vacancy-compensated Ca-doped wurtzite GaN (Ca on 6.25% of cation sites, vacancies on 2.08% of N sites), zero stress, single Ga45Ca3N47 SQS, monodomain state | DFT-HSE06 (remark: not checked against measurements) | elastic constant C11: 312 GPa | elastic constant C12: 118 GPa | elastic constant C13: 95 GPa | elastic constant C33: 331 GPa | elastic constant C44: 86 GPa
wurtzite AlN with Sc on 25% of the cation sites, (0001) film at -3% biaxial strain, one quasi-random Al36Sc12N48 cell, single domain | DFT (LDA) (remark: not checked against measurements) | elastic constant C11: 358 GPa | elastic constant C12: 180 GPa | elastic constant C13: 143 GPa | elastic constant C33: 317 GPa | elastic constant C44: 81 GPa
polar o-HfO2 with 6.25% of the cations replaced by Mn and 3.12% of the O sites left vacant as compensation, zero stress, single Hf30Mn2O62 SQS, single domain, axis 1 ∥ long axis, axis 3 ∥ P (fluorite reference) | DFT-HSE06 (remark: not checked against measurements) | elastic constant C11: 344 GPa | elastic constant C22: 384 GPa | elastic constant C33: 392 GPa | elastic constant C23: 127 GPa | elastic constant C13: 102 GPa | elastic constant C12: 130 GPa
wz-AlN:Zn,V with 4.17% Zn and 2.08% V as percentages of all cation sites, zero stress, single Al45Zn2VN48 SQS, monodomain state | DFT (LDA) (remark: not checked against measurements) | elastic constant C11: 383 GPa | elastic constant C12: 144 GPa | elastic constant C13: 115 GPa | elastic constant C33: 355 GPa | elastic constant C44: 110 GPa
polar o-Hf0.5Zr0.5O2 with 6.25% of the cations replaced by Gd and 1.56% of the O sites left vacant as compensation, zero stress, single Hf15Zr15Gd2O63 SQS, single domain, axis 1 ∥ long axis, axis 3 ∥ P (fluorite reference) | DFT (LDA) (remark: not checked against measurements) | elastic constant C11: 392 GPa | elastic constant C22: 385 GPa | elastic constant C33: 373 GPa | elastic constant C23: 132 GPa | elastic constant C13: 131 GPa | elastic constant C12: 164 GPa
polar o-ZrO2 with 3.12% of the cations replaced by Sr and 1.56% of the O sites left vacant as compensation, (111) thin film under -3% epitaxial strain, equal biaxial, one Zr31SrO63 SQS supercell, single-domain, Cartesian 1 along the longest lattice vector of the polar cell, 3 along +P with fluorite as the zero of polarization | r2SCAN+rVV10 (remark: not checked against measurements) | elastic constant C11: 413 GPa | elastic constant C22: 365 GPa | elastic constant C33: 334 GPa | elastic constant C23: 113 GPa | elastic constant C13: 131 GPa | elastic constant C12: 174 GPa
wz-GaN:Sr,Hf with 4.17% Sr and 4.17% Hf as percentages of all cation sites, zero stress, single Ga44Sr2Hf2N48 SQS, monodomain state | DFT-r2SCAN (remark: not checked against measurements) | elastic constant C11: 320 GPa | elastic constant C12: 130 GPa | elastic constant C13: 102 GPa | elastic constant C33: 335 GPa | elastic constant C44: 86 GPa
ZrO2:Sn (Pca2₁, Sn on 6.25% of cation sites), zero stress, single Zr30Sn2O64 SQS, single domain, axis 1 ∥ long axis, axis 3 ∥ P (fluorite reference) | DFT-HSE06 (remark: not checked against measurements) | elastic constant C11: 285 GPa | elastic constant C22: 388 GPa | elastic constant C33: 381 GPa | elastic constant C23: 119 GPa | elastic constant C13: 67 GPa | elastic constant C12: 105 GPa
polar o-Hf0.5Zr0.5O2 with 3.12% of the cations replaced by Mg and 1.56% of the O sites left vacant as compensation, zero stress, single Zr16Hf15MgO63 SQS, single domain, axis 1 ∥ long axis, axis 3 ∥ P (fluorite reference) | r2SCAN+rVV10 (remark: not checked against measurements) | elastic constant C11: 374 GPa | elastic constant C22: 390 GPa | elastic constant C33: 390 GPa | elastic constant C23: 129 GPa | elastic constant C13: 113 GPa | elastic constant C12: 145 GPa
wurtzite Al0.75Sc0.25N with Y on 4.17% of the cation sites, stress-free, one quasi-random Al34Sc12Y2N48 cell, single domain | DFT (LDA) (remark: not checked against measurements) | elastic constant C11: 310 GPa | elastic constant C12: 154 GPa | elastic constant C13: 135 GPa | elastic constant C33: 222 GPa | elastic constant C44: 98 GPa
w-GaN:Gd with Gd at 8.33% of cation sites, (0001)-oriented film at +1% biaxial strain, single Ga44Gd4N48 special quasirandom structure, monodomain | r2SCAN+rVV10 (remark: not checked against measurements) | elastic constant C11: 305 GPa | elastic constant C12: 123 GPa | elastic constant C13: 103 GPa | elastic constant C33: 321 GPa | elastic constant C44: 88 GPa
wz-AlN:In,Lu with 8.33% In and 8.33% Lu as percentages of all cation sites, zero stress, single Al40In4Lu4N48 SQS, monodomain state | DFT-PBEsol (remark: not checked against measurements) | elastic constant C11: 326 GPa | elastic constant C12: 134 GPa | elastic constant C13: 111 GPa | elastic constant C33: 305 GPa | elastic constant C44: 94 GPa
wurtzite Al0.67Sc0.33N with Ga on 16.7% of the cation sites, (0001) film at -1% biaxial strain, one quasi-random Al24Sc16Ga8N48 cell, single domain | r2SCAN+rVV10 (remark: not checked against measurements) | elastic constant C11: 315 GPa | elastic constant C12: 157 GPa | elastic constant C13: 134 GPa | elastic constant C33: 243 GPa | elastic constant C44: 89 GPa
wurtzite AlN with Sr on 25% of the cation sites and Hf on 25% of the cation sites, stress-free, one quasi-random Al24Sr12Hf12N48 cell, single domain | DFT-r2SCAN (remark: not checked against measurements) | elastic constant C11: 209 GPa | elastic constant C12: 112 GPa | elastic constant C13: 99 GPa | elastic constant C33: 162 GPa | elastic constant C44: 66 GPa
w-AlN:Nd with Nd at 8.33% of cation sites, zero stress, single Al44Nd4N48 SQS, monodomain state | r2SCAN+rVV10 (remark: not checked against measurements) | elastic constant C11: 346 GPa | elastic constant C12: 138 GPa | elastic constant C13: 111 GPa | elastic constant C33: 339 GPa | elastic constant C44: 102 GPa
wz-AlN:Ca,Si with 8.33% Ca and 8.33% Si as percentages of all cation sites, (0001)-oriented film at +2% biaxial strain, single Al40Ca4Si4N48 special quasirandom structure, monodomain | DFT (LDA) (remark: not checked against measurements) | elastic constant C11: 317 GPa | elastic constant C12: 113 GPa | elastic constant C13: 113 GPa | elastic constant C33: 271 GPa | elastic constant C44: 108 GPa
w-GaN:Yb with Yb at 16.7% of cation sites, zero stress, single Ga40Yb8N48 SQS, monodomain state | DFT-r2SCAN (remark: not checked against measurements) | elastic constant C11: 296 GPa | elastic constant C12: 131 GPa | elastic constant C13: 112 GPa | elastic constant C33: 289 GPa | elastic constant C44: 80 GPa
w-Al0.75Sc0.25N:B with B at 8.33% of cation sites, (0001)-oriented film at +3% biaxial strain, single Al32Sc12B4N48 special quasirandom structure, monodomain | r2SCAN+rVV10 (remark: not checked against measurements) | elastic constant C11: 272 GPa | elastic constant C12: 116 GPa | elastic constant C13: 115 GPa | elastic constant C33: 177 GPa | elastic constant C44: 118 GPa
polar orthorhombic (Pca21) Hf0.5Zr0.5O2 with Ba on 9.38% of the cation sites and compensating vacancies on 4.69% of the O sites, stress-free, one quasi-random Zr15Hf14Ba3O61 cell, single domain, axis 1 the long one and 3 along the polarization as counted from fluorite | r2SCAN+rVV10 (remark: not checked against measurements; a more distorted form of the stress-free polar phase is lower) | elastic constant C11: 320 GPa | elastic constant C22: 288 GPa | elastic constant C33: 317 GPa | elastic constant C23: 103 GPa | elastic constant C13: 122 GPa | elastic constant C12: 134 GPa
wz-AlN:Be,Zr with 16.7% Be and 16.7% Zr as percentages of all cation sites, zero stress, single Al32Be8Zr8N48 SQS, monodomain state | DFT (LDA) (remark: not checked against measurements) | elastic constant C11: 307 GPa | elastic constant C12: 148 GPa | elastic constant C13: 135 GPa | elastic constant C33: 260 GPa | elastic constant C44: 102 GPa
polar orthorhombic (Pca21) ZrO2 with Ge on 6.25% of the cation sites, (001) film at -1% biaxial strain, one quasi-random Zr30Ge2O64 cell, single domain, axis 1 the long one and 3 along the polarization as counted from fluorite | DFT (LDA) (remark: not checked against measurements) | elastic constant C11: 392 GPa | elastic constant C22: 390 GPa | elastic constant C33: 399 GPa | elastic constant C23: 143 GPa | elastic constant C13: 131 GPa | elastic constant C12: 170 GPa
w-Al0.67Sc0.33N:Gd with Gd at 16.7% of cation sites, zero stress, single Al24Sc16Gd8N48 SQS, monodomain state | DFT (LDA) (remark: not checked against measurements) | elastic constant C11: 251 GPa | elastic constant C12: 153 GPa | elastic constant C13: 134 GPa | elastic constant C33: 164 GPa | elastic constant C44: 90 GPa
ZrO2:Ce (Pca2₁, Ce on 6.25% of cation sites), (001) thin film under +1% epitaxial strain, equal biaxial, one Zr30Ce2O64 SQS supercell, single-domain, Cartesian 1 along the longest lattice vector of the polar cell, 3 along +P with fluorite as the zero of polarization | DFT (LDA) (remark: not checked against measurements) | elastic constant C11: 351 GPa | elastic constant C22: 379 GPa | elastic constant C33: 350 GPa | elastic constant C23: 127 GPa | elastic constant C13: 116 GPa | elastic constant C12: 139 GPa
wz-AlN:Zn,Hf with 8.33% Zn and 8.33% Hf as percentages of all cation sites, (0001)-oriented film at -2% biaxial strain, single Al40Zn4Hf4N48 special quasirandom structure, monodomain | DFT-r2SCAN (remark: not checked against measurements) | elastic constant C11: 392 GPa | elastic constant C12: 167 GPa | elastic constant C13: 119 GPa | elastic constant C33: 374 GPa | elastic constant C44: 97 GPa
wz-AlN:Sr,Ti with 8.33% Sr and 8.33% Ti as percentages of all cation sites, zero stress, single Al40Sr4Ti4N48 SQS, monodomain state | DFT-HSE06 (remark: not checked against measurements) | elastic constant C11: 324 GPa | elastic constant C12: 136 GPa | elastic constant C13: 114 GPa | elastic constant C33: 300 GPa | elastic constant C44: 99 GPa
wurtzite Al0.67Sc0.33N with Zn on 4.17% of the cation sites and O on 4.17% of the anion sites, stress-free, one quasi-random Al30Sc16Zn2N46O2 cell, single domain | r2SCAN+rVV10 (remark: not checked against measurements) | elastic constant C11: 306 GPa | elastic constant C12: 155 GPa | elastic constant C13: 132 GPa | elastic constant C33: 191 GPa | elastic constant C44: 102 GPa
polar o-Hf0.5Zr0.5O2 with 12.5% of the cations replaced by Ga and 3.12% of the O sites left vacant as compensation, (001) thin film under +2% epitaxial strain, equal biaxial, one Hf14Zr14Ga4O62 SQS supercell, single-domain, Cartesian 1 along the longest lattice vector of the polar cell, 3 along +P with fluorite as the zero of polarization | r2SCAN+rVV10 (remark: not checked against measurements; the polar phase is strongly distorted) | elastic constant C11: 203 GPa | elastic constant C22: 329 GPa | elastic constant C33: 332 GPa | elastic constant C23: 106 GPa | elastic constant C13: 61 GPa | elastic constant C12: 58 GPa
w-Al0.67Sc0.33N:Ga with Ga at 8.33% of cation sites, (0001)-oriented film at -1% biaxial strain, single Al28Sc16Ga4N48 special quasirandom structure, monodomain | DFT-r2SCAN (remark: not checked against measurements) | elastic constant C11: 317 GPa | elastic constant C12: 154 GPa | elastic constant C13: 132 GPa | elastic constant C33: 241 GPa | elastic constant C44: 92 GPa
wurtzite GaN with B on 4.17% of the cation sites, (0001) film at -1% biaxial strain, one quasi-random Ga46B2N48 cell, single domain | r2SCAN+rVV10 (remark: not checked against measurements) | elastic constant C11: 392 GPa | elastic constant C12: 154 GPa | elastic constant C13: 105 GPa | elastic constant C33: 435 GPa | elastic constant C44: 99 GPa
w-Al0.75Sc0.25N:Ga with Ga at 50% of cation sites, zero stress, single Ga24Sc12Al12N48 SQS, monodomain state | DFT (LDA) (remark: not checked against measurements) | elastic constant C11: 310 GPa | elastic constant C12: 149 GPa | elastic constant C13: 128 GPa | elastic constant C33: 264 GPa | elastic constant C44: 85 GPa
polar o-ZrO2 with 6.25% of the cations replaced by Mg and 3.12% of the O sites left vacant as compensation, (001) thin film under 0% epitaxial strain, equal biaxial, one Zr30Mg2O62 SQS supercell, single-domain, Cartesian 1 along the longest lattice vector of the polar cell, 3 along +P with fluorite as the zero of polarization | DFT-r2SCAN (remark: not checked against measurements) | elastic constant C11: 291 GPa | elastic constant C22: 374 GPa | elastic constant C33: 377 GPa | elastic constant C23: 127 GPa | elastic constant C13: 84 GPa | elastic constant C12: 124 GPa
w-Al0.67Sc0.33N:Lu with Lu at 2.08% of cation sites, zero stress, single Al31Sc16LuN48 SQS, monodomain state | DFT-r2SCAN (remark: not checked against measurements) | elastic constant C11: 306 GPa | elastic constant C12: 146 GPa | elastic constant C13: 132 GPa | elastic constant C33: 207 GPa | elastic constant C44: 102 GPa